amorphous B55Si45 oxide / r2SCAN+rVV10 (remark: a learned potential made the glass; the cells have voids) / harmonic specific heat at 100 K 0.302 J/(g K) / harmonic specific heat at 150 K 0.451 J/(g K) / harmonic specific heat at 200 K 0.583 J/(g K) / harmonic specific heat at 250 K 0.699 J/(g K) / harmonic specific heat at 300 K 0.801 J/(g K) / harmonic specific heat at 400 K 0.964 J/(g K)
amorphous Hf49Sc35La16 oxide / r2SCAN+rVV10 (remark: a learned potential made the glass) / harmonic specific heat at 100 K 0.143 J/(g K) / harmonic specific heat at 150 K 0.217 J/(g K) / harmonic specific heat at 200 K 0.274 J/(g K) / harmonic specific heat at 250 K 0.316 J/(g K) / harmonic specific heat at 300 K 0.346 J/(g K) / harmonic specific heat at 400 K 0.383 J/(g K)
Si0.52Al0.48O1.76 glass / r2SCAN+rVV10 (remark: a learned potential made the glass) / harmonic specific heat at 500 K 0.991 J/(g K) / harmonic specific heat at 600 K 1.05 J/(g K)
non-crystalline Fe0.59B0.24Ni0.17 / r2SCAN meta-GGA (remark: a learned potential made the glass) / harmonic specific heat at 100 K 0.230 J/(g K) / harmonic specific heat at 150 K 0.333 J/(g K) / harmonic specific heat at 200 K 0.396 J/(g K) / harmonic specific heat at 250 K 0.437 J/(g K) / harmonic specific heat at 300 K 0.464 J/(g K) / harmonic specific heat at 400 K 0.496 J/(g K)
amorphous Si63Ca37 oxynitride with 48% N / r2SCAN+rVV10 (remark: a learned potential made the glass) / harmonic specific heat at 500 K 0.904 J/(g K) / harmonic specific heat at 600 K 0.954 J/(g K)
La0.58Al0.42O1.5 glass / r2SCAN+rVV10 (remark: a learned potential made the glass) / harmonic specific heat at 500 K 0.481 J/(g K) / harmonic specific heat at 600 K 0.497 J/(g K)
Ta0.87Zr0.13O2.43 glass / r2SCAN+rVV10 (remark: a learned potential made the glass) / harmonic specific heat at 500 K 0.362 J/(g K) / harmonic specific heat at 600 K 0.375 J/(g K)
Te0.61Ge0.2As0.19 glass / r2SCAN+rVV10 (remark: a learned potential made the glass) / harmonic specific heat at 100 K 0.183 J/(g K) / harmonic specific heat at 150 K 0.207 J/(g K) / harmonic specific heat at 200 K 0.218 J/(g K) / harmonic specific heat at 250 K 0.223 J/(g K) / harmonic specific heat at 300 K 0.226 J/(g K) / harmonic specific heat at 400 K 0.230 J/(g K)
amorphous In51Si27Ge22 oxide / r2SCAN+rVV10 (remark: a learned potential made the glass) / harmonic specific heat at 500 K 0.536 J/(g K) / harmonic specific heat at 600 K 0.559 J/(g K)
B0.45Zn0.22Al0.17Ca0.16O1.31 glass / r2SCAN+rVV10 (remark: a learned potential made the glass) / harmonic specific heat at 500 K 0.894 J/(g K) / harmonic specific heat at 600 K 0.948 J/(g K)
Se0.87As0.08S0.05 glass / r2SCAN+rVV10 (remark: a learned potential made the glass) / harmonic specific heat at 100 K 0.234 J/(g K) / harmonic specific heat at 150 K 0.274 J/(g K) / harmonic specific heat at 200 K 0.294 J/(g K) / harmonic specific heat at 250 K 0.305 J/(g K) / harmonic specific heat at 300 K 0.311 J/(g K) / harmonic specific heat at 400 K 0.318 J/(g K)
non-crystalline Fe0.6B0.25Nb0.15 / r2SCAN meta-GGA (remark: a learned potential made the glass) / harmonic specific heat at 100 K 0.211 J/(g K) / harmonic specific heat at 150 K 0.301 J/(g K) / harmonic specific heat at 200 K 0.357 J/(g K) / harmonic specific heat at 250 K 0.394 J/(g K) / harmonic specific heat at 300 K 0.418 J/(g K) / harmonic specific heat at 400 K 0.448 J/(g K)
boron-carbon-hydrogen glass (15 at.% B, 61 at.% C and 24 at.% H, 2.814 g/cc) / r2SCAN+rVV10 (remark: a learned potential made the glass; the glass is under strong stress) / harmonic specific heat at 100 K 0.0818 J/(g K) / harmonic specific heat at 150 K 0.215 J/(g K) / harmonic specific heat at 200 K 0.385 J/(g K) / harmonic specific heat at 250 K 0.576 J/(g K) / harmonic specific heat at 300 K 0.771 J/(g K) / harmonic specific heat at 400 K 1.14 J/(g K)
silicon zirconium oxynitride glass (Zr/(Si+Zr) = 0.18, N/(N+O) = 0.67) / r2SCAN+rVV10 (remark: a learned potential made the glass) / harmonic specific heat at 500 K 0.804 J/(g K) / harmonic specific heat at 600 K 0.858 J/(g K)
Se0.6Ge0.23In0.17 glass / r2SCAN+rVV10 (remark: a learned potential made the glass) / harmonic specific heat at 100 K 0.212 J/(g K) / harmonic specific heat at 150 K 0.251 J/(g K) / harmonic specific heat at 200 K 0.269 J/(g K) / harmonic specific heat at 250 K 0.279 J/(g K) / harmonic specific heat at 300 K 0.285 J/(g K) / harmonic specific heat at 400 K 0.290 J/(g K)
amorphous Si58B33Ti9 oxide / r2SCAN+rVV10 (remark: a learned potential made the glass) / harmonic specific heat at 100 K 0.284 J/(g K) / harmonic specific heat at 150 K 0.431 J/(g K) / harmonic specific heat at 200 K 0.557 J/(g K) / harmonic specific heat at 250 K 0.666 J/(g K) / harmonic specific heat at 300 K 0.759 J/(g K) / harmonic specific heat at 400 K 0.905 J/(g K)